Q: What does r2SCAN+rVV10 give for a surface O atom (bonded to 5 Al; 2.2 Å below the adsorbate-free surface's top heavy atom; one of 2 alike) beside reacted ZrCp(NMe2)3 (split into C6H18N3Zr (on Al and O) and C5H5 (on Al)) on bare α-Al2O3(0001) (coverage 0.73 per nm²) (remark: other products may be lower)?
A: The shortest O–Al bond is 1.87 Å and the largest bond length d(O–Al) is 2.13 Å.

Q: What does r2SCAN+rVV10 give for an O atom (bonded to 2 Al and 2 Ru of the surface) of reacted NO (split into N (on Al and Ru) and O (on Al and Ru)) on clean (110) surface of RuAl (coverage = 1.00/nm2) (remark: other products may be lower)?
A: The min. O-Al bond length (to surface) is 1.81 Å, the longest O–Al bond length to the surface is 1.83 Å, the min. O-Ru bond length (to surface) is 2.26 Å, the longest O–Ru bond length to the surface is 2.47 Å and the z coordinate relative to the highest non-hydrogen atom of the slab without adsorbate is 1.1 Å.